Calculated properties

crystal & space group & system & theory & remark & result \\
\hline
fluorite calcium difluoride & - & point defect Y$_{Ca}$, net spin 1 μB at charge 0 and 0 μB at charge -1, in a metastable form at charge -1 & r²SCAN & one charge is never the lowest (negative U); one charge would lose its carrier to a band; such energies were too low in their lab check & vertical excitation energy from the defect level to the CBM, initial charge state -1 1.00 eV; vertical luminescence energy for valence-band hole capture, initial defect charge -1 7.03 eV \\
amorphous phase of In-Ga-Zn-O with 2:1:1 cation stoichiometry & - & Zn atom (bonded to 6 O at 2.07 to 2.21 Å), defect-free, quenched sample 8 & HSE06 on r2SCAN geometries & such values missed their lab check; a learned potential made the glass & ⁶⁷Zn C_Q 8.4 MHz \\
the transition state of the gas-phase protolysis TaH3Cp2 + HCl → TaH3CpCl + CpH & - & singlet path & ωB97X-D3(BJ) & - & Ta-C distance (breaking bond) 2.42 angstrom; Mayer bond order of the breaking Ta–C bond 1.39; H-Cl distance (breaking bond) 2.19 angstrom; Mayer bond order of the breaking H–Cl bond 0.10; Ta-Cl distance (forming bond) 3.38 angstrom; Mayer bond order of the incipient Ta···Cl bond 0.28 \\
Si(110):H (1 H per top Si) & - & etch step H2O2(g) → H2O (near the surface, with no covalent bond to it) + O (on the site's own Si and its neighbour Si), with the surface's Si-Si (the named bond) parted (the first reaction of H2O2 near the Si-Si chain bond of (*Si)(*SiH)2SiF), 1.25 nm² cell & HSE06-D3(BJ)//r2SCAN+rVV10 & not checked against measurements & energy change on adsorption of the intact reactant (negative if bound) -0.23 eV; product energy relative to the separated reactants -4.96 eV \\
the reaction SiI3OCH(CH3)2* → CH3CH(CH3)O* + SiI3* on Si-terminated C49-TiSi2(021) (axes a < c < b) & - & - & rev-vdW-DF2 & this method missed its lab check; only an estimate, as no saddle converged; further bonds break past the saddle & E$_a$ from the adsorbed reactant 0.15 eV; transition-state energy relative to the gas-phase reactant -0.66 eV \\
amorphous In-Zn oxide (In:Zn = 1:1) & - & Zn atom (bonded to 3 O; to 4 O without the defect; 1.67 Å from the defect) at an O vacancy (charge 0; the missing O was bonded to 1 In and 2 Zn; nearest metals Zn at 1.4 Å, Zn at 1.7 Å, In at 1.9 Å, Zn at 3.4 Å and Zn at 3.5 Å) & HSE06 on r2SCAN geometries & such values missed their lab check; a learned potential made the glass & ⁶⁷Zn C_Q -6.4 MHz \\
HfOF$_2$ (amorphous) & - & reaction Hf(CO)* + CO(g) → Hf(CO)2* at a top Hf atom (originally bonded to 6 F), 1.39 nm² cell & HSE06-D3(BJ)//r2SCAN+rVV10 & not checked against measurements; a state may be metastable; one site of one small amorphous model & reaction energy of ligand uptake -0.36 eV \\
amorphous In-Ga-Zn oxide (In:Ga:Zn = 2:1:3) & - & O atom (bonded to 1 In, 1 Ga and 1 Zn at 1.86 to 2.15 Å), defect-free, quenched sample 6 & r²SCAN & such values missed their lab check; a learned potential made the glass & NQCC C_Q for ¹⁷O 5.09 MHz; quadrupole asymmetry parameter η 0.29 \\
F loss from NbF$_5$* to give NbF$_4$* and F* on the Si-terminated (10$\bar{1}$2) facet of NbSi$_2$ already carrying 5.2 I adatoms per nm² & - & 1.53 nm² cell & harmonic transition-state theory on r2SCAN+rVV10//rev-vdW-DF2 & the same calculation in rev-vdW-DF2 missed its lab check on clean surfaces' barriers; the saddle is mainly another motion than the bond's breaking; may be too fast, as any rise to the separated fragments isn't counted & log10(k$_f$/s⁻¹) at 200 °C 7.7; log10(k$_f$/s⁻¹) at 300 °C 8.5; log10(k$_f$/s⁻¹) at 400 °C 9.0 \\
gaseous Sb(NHMe)3⁺ & - & doublet, cation of: tris(methylamido)antimony & ωB97X-D3(BJ) & - & minimum center–ligand bond length r(Sb–N) 1.952 angstrom; max. central atom-ligand distance d(Sb-N) 2.266 angstrom; N-Sb-N bond angle (min.) 88 degrees; widest N–Sb–N angle 99 degrees \\
ordered Hf$_{0.5}$Zr$_{0.5}$O$_2$ & Pc, #7 & point defect Ag$_{Hf}$, net spin 1 μB at charge 0 and 0 μB at charge -1 & r²SCAN & this method missed its lab check & acceptor ionization energy (0/−) 0.61 eV; (0/−) CTL below the CBM 3.86 eV \\
tetragonal ordered In$_{0.5}$Al$_{0.5}$P & P$\bar{4}$m2, #115 & point defect Cr$_{In}$ & r²SCAN & - & nearest-neighbour Cr–P distance, charge state +1 2.34 angstrom; displacement of Cr from the lattice site in charge state +1 0.01 angstrom; nearest-neighbour Cr–P distance, charge state 0 2.38 angstrom; displacement of Cr from the lattice site in charge state 0 0.03 angstrom; nearest-neighbour Cr–P distance, charge state -1 2.40 angstrom; displacement of Cr from the lattice site in charge state -1 0.01 angstrom \\
BAs (F-43m) with Se on 3.12% of the As sites (1.1×10²¹ cm⁻³) & - & periodic array of neutral dopants, at the undoped r2SCAN lattice, no spin-orbit coupling & r²SCAN & the same calculation in HSE06 missed its lab check & m*$_{opt}$ (undoped host, rigid bands, same electron concentration) 0.373 m₀; unscreened Drude plasma frequency of the pure host with equivalent rigid-band electron doping 2.06 eV \\
rhombohedral LaAlO3 & R-3c & C migration by the interstitial mechanism, path: the lowest for long-range travel, charge -2 & r²SCAN & rough, as the host's stress is far from linear; a rival form or path lies close; it may have changed its form; not checked against measurements & E$_m$ at +2% biaxial (001) in-plane strain 1.936 eV; diffusion barrier for the most favourable orientation under uniaxial [100] loading, strain -1% 2.164 eV \\
single Co adatom at a close-packed step on the V(110) surface & - & - & r2SCAN+rVV10 & this method missed its lab check on barriers; the adatom is metastable, as it's lower once it enters or rearranges the surface; the program warned about an electronic state; functionals disagree on its spin & terrace hopping barrier, upper terrace 0.236 eV; E$_{hop}$ for descent over the step (from the upper edge) 1.299 eV; interlayer diffusion barrier by the exchange (push-out) mechanism, from the upper step edge 0.347 eV \\
ferroelectric lithium metatantalate & R3c, #161 & point defect Pt$_{Li}$ & G0W0@r2SCAN + r2SCAN relaxation energies & spin-orbit coupling matters here, and is left out; less sure for a partly filled d or f shell; an unsure finite-size correction; the carriers may be the host's own; a charge may not be stable; the host's gap is unsure; not converged with the cell's size; not checked against measurements & (4+/3+) CTL above the VBM 0.56 eV \\